First-principles data

[DFT (PBEsol)] Ti diffusion along the Σ5 (001) twist grain boundary in bcc Mo (remark: the same calculation in r2SCAN missed its lab check): E_seg relative to the most stable bulk Mo site (negative = bound) = 0.18 eV
[harmonic transition-state theory on r2SCAN+rVV10//rev-vdW-DF2] dissociation of adsorbed Rh(acac)(CO)2 into Rh(CO)2* and acac* on rhodium(111) bearing a CO precoverage of 7.6 nm⁻², 1.57 nm² cell, acac: acetylacetonate (remark: the same calculation in rev-vdW-DF2 missed its lab check on clean surfaces' barriers; the barrier may be far too high, as the path may not begin at the reactant's lowest pose; the barrier may be far too high, as the top wasn't joined to the reactant; no saddle, as the path falls straight to the products; the slab's lower magnetic state isn't used; may be too fast, as any rise to the separated fragments isn't counted): log₁₀ of the forward rate constant kf (s⁻¹) at 200 °C = -0.2, log₁₀ of the forward rate constant kf (s⁻¹) at 300 °C = 1.9, log₁₀ of the forward rate constant kf (s⁻¹) at 400 °C = 3.3, log10(reaction probability per collision from the gas) at 300 °C, site blocking by the layer ignored = 0.0
[r2SCAN+rVV10//rev-vdW-DF2] reaction HfCpCl3* + SiCl3* → HfCpCl2* + SiCl4* on Si-terminated HfSi(210) (axes b < c < a) (remark: the same calculation in rev-vdW-DF2 missed its lab check; the top lies below the separated reactants or products): transition-state energy relative to the separately adsorbed reactants = 1.43 eV
[BEEF-vdW on rev-vdW-DF2 geometries] unmodified GaN (10-10) surface, ordered monolayer of the carboxylic acid C9H18O2 (R-COOH → RCOO* + H*, R = octyl, H* on a surface anion), 4.06 molecules per nm², 2 per cell (remark: this kind of calculation missed its lab check; such changes were mostly too negative): ΔΦ (vacuum level shift, no band bending) = -0.75 eV
[transition-state theory on RPBE//r2SCAN+rVV10] SiO2 (amorphous, F coverage 4.1 nm⁻²), etch step (*O)3SiF + CHF3(g) → (*O)2SiF2 + *OCHF2 (CHF3 breaking the Si-O back bond), at the Si that starts bonded to F at 1.56, O at 1.61, O at 1.62 and O at 1.64 Å, whose 1.64 Å bond breaks, 1.45 nm² cell (remark: r2SCAN+rVV10 missed its lab check on barriers; a lower path may exist; one patch of a glass that a learned potential made; one site of one small amorphous model; the surface is metastable, as it has a lower form): log₁₀ of the barrier-crossing rate (s⁻¹ per free site) from the gas phase at 25 °C and 1 Torr = -53.3, log₁₀ of the barrier-crossing rate (s⁻¹ per free site) from the gas phase at 250 °C and 1 Torr = -29.6, log₁₀ of the barrier-crossing rate (s⁻¹ per free site) from the gas phase at 600 °C and 1 Torr = -16.7
[a collision-limit estimate on ωB97M-V//PBE0-D3(BJ)] gas-phase reaction Ni(C5Me5)2 → Ni(C5Me5) + C5Me5 (remark: not checked against measurements; a ground state's spin is unsure): upper-limit estimate of log10(k∞ / s⁻¹) at T = 200 °C = -17.7, upper-limit estimate of log10(k∞ / s⁻¹) at T = 300 °C = -10.9, upper-limit estimate of log10(k∞ / s⁻¹) at T = 400 °C = -6.2
[ωB97M-V/C-PCM//B3LYP-D4] HBr-mediated Ga–N bond scission in the GaN model cluster GaCl2(H2O)-NH2 in water, 3 further explicit waters, etchant at 1 mol/L, its parts already together, a path on which the metal first binds the new group (remark: this method missed its lab check; includes the metal's uptake of water; the metal may hold too few waters): free energy of the Ga–Br bond-forming transition state TS1 relative to the isolated reactants at 25 °C = -4.4 kJ/mol, ΔG‡ of the second TS (Ga–N scission with H transfer, 25 °C) measured from the separated reactants = 33.4 kJ/mol
[rev-vdW-DF2] loss of one H atom from adsorbed CH3OH to the Ru(10-15) surface, leaving CH2OH* and H*, at a CO precoverage of 8.9 per nm², 1.35 nm² cell (remark: this method missed its lab check on clean surfaces' barriers; the barrier may be too high, as the path starts above the reactants' lowest state; the layer rearranges into a higher form than its reference, and a lower one may exist; the search may have missed a lower arrangement of the layer): forward activation barrier from the adsorbed reactant = 0.79 eV, reverse activation energy relative to the separately adsorbed products = 0.62 eV, change in transition-state energy from the clean surface, with both energies relative to the gas = 0.44 eV
[DFT (r2SCAN)] amorphous InGaZnO_x (In/Ga/Zn molar ratio 2/3/1), O atom (bonded to 3 In; 3.59 Å from the defect) at an O vacancy with one H 2.9 Å away (charge -1; as H on metal; the missing O was bonded to 1 In and 2 Ga; the metals nearest to the vacant site are Ga at 1.4 Å, Ga at 1.6 Å, In at 2.2 Å, Ga at 2.8 Å and Ga at 3.5 Å) (remark: such values missed their lab check; a learned potential made the glass; metals trap two of the electrons, and in HSE06 such forms are almost never as stable as charge +1): ¹⁷O NMR quadrupolar coupling parameter C_Q = 3.68 MHz, ηQ = 0.49
[r2SCAN with semicore states] amorphous In-Ga oxide (In:Ga = 1:1), O atom (bonded to 2 In and 1 Ga at 1.77 to 2.15 Å), defect-free, quenched sample 5 (remark: such values missed their lab check; a learned potential made the glass): ¹⁷O NMR quadrupolar coupling parameter C_Q = 5.57 MHz
[transition-state theory on HSE06-D3(BJ)//r2SCAN+rVV10] Ge(100)-(2×1) with each dimer carrying OH on one atom and H on the other, OH always on the same side of the row, reaction O-H* + TiCl4 → O-TiCl3* + HCl (first ligand exchange), 1.28 nm² cell (remark: r2SCAN+rVV10 missed its lab check on barriers): log10[k(100 °C)/s⁻¹], starting from the adsorbed state = 4.8, log10[k(200 °C)/s⁻¹], starting from the adsorbed state = 6.4, log10[k(300 °C)/s⁻¹], starting from the adsorbed state = 7.5, log10[k(400 °C)/s⁻¹], starting from the adsorbed state = 8.2
[PBEsol on r2SCAN geometries] strontium interstitial in amorphous Ta2O5, charge +2, Fermi level at mid-gap, mean over cells' lowest sites (remark: not checked against measurements; a learned potential made the glass): E_sol vs. bulk Sr = -5.69 eV, formation energy with μ_Sr set to the energy of an isolated Sr atom = -7.50 eV
[rev-vdW-DF2] unmodified platinum (111), ordered monolayer of the phosphonic acid C12H27O3P (R-PO(OH)2 → RPO3H* + ½ H2, R = dodecyl), 5 molecules per nm², 1 per cell (remark: this kind of calculation missed its lab check; such tilts were far too large; includes a rearrangement of the surface): angle between the chain axis and the surface normal = 33 °
[hybrid DFT (HSE06)] corundum-type gallium(III) oxide, point defect Ir_Ga (remark: spin-orbit coupling matters here, and is left out; less sure for a partly filled d or f shell; the host's gap may be too narrow): (3+/2+) charge transition level above the VBM = 0.80 eV, (3+/2+) charge transition level below the CBM = 3.84 eV, (2+/+) charge transition level above the VBM = 1.43 eV, (2+/+) charge transition level below the CBM = 3.21 eV, (+/0) charge transition level above the VBM = 2.40 eV, (+/0) charge transition level below the CBM = 2.24 eV [measured: Ga2O3 (C2/m): defect level below the conduction band 2.25 eV (single crystal, for Ir, deep donor, Ir3+/Ir4+, Ga(II) site, optical threshold, photoinduced IR absorption)]
[DD-r2SCAN] silicon-I, Bi_Si–Bi_Si, net spin 1 μB at charge +1 and 0 μB at charge 0 (remark: one charge is never the lowest (negative U); it has rearranged away from the named sites; the pair isn't bound at some charges; one vibration describes it poorly; from an extrapolated curve; such values missed their lab check): HR factor, q = 0, starting at the q = +1 geometry = 36
[r2SCAN+rVV10 on rescaled rev-vdW-DF2 geometries] Mo in place of one Si atom in the top plane of the Mo/Si-terminated tetragonal MoSi2(110) surface (remark: the same calculation in rev-vdW-DF2 missed its lab check on pure metals): substitution energy E_sub (Mo on the Si site, elemental solid reference states) = 0.75 eV, E_segr from a like site at 4.5 Å depth to this site (negative if exothermic) = -2.56 eV
[hybrid DFT (HSE06)] HZO (HfZrO4) in Pc, V_O–Ta_Hf, an ordered alloy, in its lowest form at each charge (remark: its two charges lie on unlike sites or axes; not checked against measurements): (+3/+1) charge transition level above the VBM at -1.5% hydrostatic volume change = 3.497 eV, (+3/+1) charge transition level above the VBM at +1.5% hydrostatic volume change = 3.609 eV, CTL (+3/+1) referenced to the valence band edge, -2% in-plane biaxial strain on (001) = 3.419 eV, CTL (+3/+1) referenced to the valence band edge, +2% in-plane biaxial strain on (001) = 3.694 eV, (+3/+1) charge transition level above the VBM at -1% strain under uniaxial stress along [100] = 3.522 eV, (+3/+1) charge transition level above the VBM at +1% strain under uniaxial stress along [100] = 3.586 eV
[r2SCAN+rVV10] Y2O3 (amorphous), reaction Y-O + HCl → Y-Cl + H-O of one molecule with one Y-O bond, at one 2.19 Å bond picked for a low transition state, with the attacked Y bonded to 6 O, and the leaving O to 3 Y at angles of 113° and 124° to the bond (remark: a learned potential made the glass; other bonds change too; the molecule falls apart with no barrier; the attacked bond doesn't fully break): zero-point energy correction to the reaction energy (relative to the free gas and the empty glass) = 0.16 eV
[r2SCAN ΔSCF] gallium zinc oxide (amorphous, 1 Ga per 2 Zn), Zn atom (neighbours O at 1.90, 1.96 and 2.05 Å; H at 1.68 Å; nearest metal Zn at 2.79 Å; 1.68 Å from the defect) at an O vacancy holding two H (charge +2; as one H on metal and a hydroxyl; the missing O was bonded to 4 Zn; nearest metals Zn at 1.8 Å, Zn at 1.9 Å, Zn at 2.1 Å, Zn at 2.4 Å and Zn at 3.4 Å) (remark: not checked against measurements; a learned potential made the glass; without the cell's charged background, about 0.2 eV higher per unit of positive charge): Zn 2p core-level binding energy shift relative to the Zn average in the defect-free film = 0.45 eV
[r2SCAN with semicore states] indium gallium oxide (amorphous, 1 In per 2 Ga), O atom (bonded to 1 In and 2 Ga at 1.87 to 2.23 Å), defect-free, quenched sample 7 (remark: such values missed their lab check; a learned potential made the glass): ¹⁷O NMR quadrupolar coupling parameter C_Q = 5.48 MHz
[DFT (r2SCAN)] cubic indium(III) oxide, Sn_In–N_O, charge 0, C1 symmetry, local vibrational mode: the only one (remark: its lab check passed, but had no case like this): harmonic vibrational wavenumber = 711 cm⁻¹, harmonic vibrational frequency with the defect's ¹⁴N replaced by ¹⁵N = 691 cm⁻¹
[DFT (r2SCAN)] phosphorus interstitial in amorphous Cu50Zr50, relaxed from the largest voids, mean over sites (remark: a learned potential made the glass): net Bader charge on P at the saddle point of the lowest-barrier jump = -1.56 e, Bader atomic volume of P at the saddle point of the lowest-barrier jump = 20.5 Å³, magnetic moment of P at the saddle point of the lowest-barrier hop = 0 μB, d_min(P–X), X = any atom, at the lowest-energy-barrier saddle point = 2.35 angstrom
[DFT (LDA)] a bilayer of α-In2Se3-type Al2Se3 (fourfold side down) sliding from AbBcA BcCaB to AbBcA CaAbC stacking, sites lettered from the bottom, anions in capitals (remark: not checked against measurements; rough, as the gap is nearly or fully closed; the LDA lacks long-range dispersion): interlayer binding energy (in AbBcA BcCaB stacking) = 8.97 meV/Å²
[B3LYP-D4/C-PCM] third transition state in the aqueous cleavage of the Si-O bond of SiF-O at a corner of the prism Si6O9, on the edge between its two triangles, whose other corners bear H (a cluster model of SiO2) by HF2⁻, 3 further explicit waters, etchant at 1 mol/L, associative path; at this point: H transfer: Si–O distance to the leaving group = 1.910 angstrom, modulus of the imaginary frequency ωi = 550 cm⁻¹